Within G0W0@ωB97X-D3(BJ)//ωB97X-D3(BJ), gaseous SiCl(NH2)3 (name: triaminochlorosilane) is found to have an EB of occupied level 1 (numbered from the HOMO, degenerate levels grouped) of 9.8 eV, an EB of occupied level 2 (numbered from the HOMO, degenerate levels grouped) of 10.3 eV, an EB of occupied level 3 (numbered from the HOMO, degenerate levels grouped) of 10.9 eV, an EB of occupied level 4 (numbered from the HOMO, degenerate levels grouped) of 11.6 eV, an EB of occupied level 5 (numbered from the HOMO, degenerate levels grouped) of 11.8 eV and an EB of occupied level 6 (numbered from the HOMO, degenerate levels grouped) of 13.5 eV.

gaseous SrF (name: strontium monofluoride) was studied in G0W0@ωB97X-D3(BJ)//ωB97X-D3(BJ) (remark: not checked against measurements), where its EB of occupied level 1 (numbered from the HOMO, degenerate levels grouped) equals 5.7 eV, its EB of occupied level 2 (numbered from the HOMO, degenerate levels grouped) equals 12.0 eV, its EB of occupied level 3 (numbered from the HOMO, degenerate levels grouped) equals 12.4 eV and its EB of occupied level 4 (numbered from the HOMO, degenerate levels grouped) equals 32.8 eV.

Within G0W0@ωB97X-D3(BJ)//ωB97X-D3(BJ), gaseous HfF4(C2H4) (name: (ethylene)tetrafluorohafnium) (remark: not checked against measurements) is found to have an EB of occupied level 1 (numbered from the HOMO, degenerate levels grouped) of 11.9 eV, an EB of occupied level 2 (numbered from the HOMO, degenerate levels grouped) of 14.2 eV, an EB of occupied level 3 (numbered from the HOMO, degenerate levels grouped) of 14.7 eV, an EB of occupied level 4 (numbered from the HOMO, degenerate levels grouped) of 14.9 eV, an EB of occupied level 5 (numbered from the HOMO, degenerate levels grouped) of 15.7 eV and an EB of occupied level 6 (numbered from the HOMO, degenerate levels grouped) of 16.0 eV.

gaseous InMe2(StBu) (name: (tert-butanethiolato)dimethylindium) was studied in G0W0@ωB97X-D3(BJ)//ωB97X-D3(BJ), where its EB of occupied level 1 (numbered from the HOMO, degenerate levels grouped) equals 8.6 eV.

Within G0W0@ωB97X-D3(BJ)//ωB97X-D3(BJ), gaseous P(SMe)3 (name: tris(methanethiolato)phosphine) is found to have an EB of occupied level 1 (numbered from the HOMO, degenerate levels grouped) of 8.5 eV, an EB of occupied level 2 (numbered from the HOMO, degenerate levels grouped) of 8.8 eV, an EB of occupied level 3 (numbered from the HOMO, degenerate levels grouped) of 9.3 eV, an EB of occupied level 4 (numbered from the HOMO, degenerate levels grouped) of 10.0 eV, an EB of occupied level 5 (numbered from the HOMO, degenerate levels grouped) of 11.6 eV and an EB of occupied level 6 (numbered from the HOMO, degenerate levels grouped) of 12.3 eV.

gaseous TiBr3 (name: titanium tribromide) was studied in G0W0@ωB97X-D3(BJ)//ωB97X-D3(BJ) (remark: not checked against measurements), where its EB of occupied level 1 (numbered from the HOMO, degenerate levels grouped) equals 9.5 eV, its EB of occupied level 2 (numbered from the HOMO, degenerate levels grouped) equals 10.8 eV, its EB of occupied level 3 (numbered from the HOMO, degenerate levels grouped) equals 11.5 eV, its EB of occupied level 4 (numbered from the HOMO, degenerate levels grouped) equals 11.6 eV, its EB of occupied level 5 (numbered from the HOMO, degenerate levels grouped) equals 12.3 eV and its EB of occupied level 6 (numbered from the HOMO, degenerate levels grouped) equals 12.9 eV.

gaseous SiCl3(OSiMe3) (name: trichloro(trimethylsiloxy)silane) was studied in G0W0@ωB97X-D3(BJ)//ωB97X-D3(BJ), where its EB of occupied level 1 (numbered from the HOMO, degenerate levels grouped) equals 11.1 eV, its EB of occupied level 2 (numbered from the HOMO, degenerate levels grouped) equals 11.8 eV, its EB of occupied level 3 (numbered from the HOMO, degenerate levels grouped) equals 12.0 eV, its EB of occupied level 4 (numbered from the HOMO, degenerate levels grouped) equals 12.8 eV, its EB of occupied level 5 (numbered from the HOMO, degenerate levels grouped) equals 13.3 eV and its EB of occupied level 6 (numbered from the HOMO, degenerate levels grouped) equals 14.0 eV.

Within G0W0@ωB97X-D3(BJ)//ωB97X-D3(BJ), gaseous Ge(SiH3)4 (name: tetrakis(silyl)germane) is found to have an EB of occupied level 1 (numbered from the HOMO, degenerate levels grouped) of 9.9 eV, an EB of occupied level 2 (numbered from the HOMO, degenerate levels grouped) of 12.6 eV, an EB of occupied level 3 (numbered from the HOMO, degenerate levels grouped) of 12.9 eV, an EB of occupied level 4 (numbered from the HOMO, degenerate levels grouped) of 15.3 eV, an EB of occupied level 5 (numbered from the HOMO, degenerate levels grouped) of 17.8 eV and an EB of occupied level 6 (numbered from the HOMO, degenerate levels grouped) of 19.3 eV.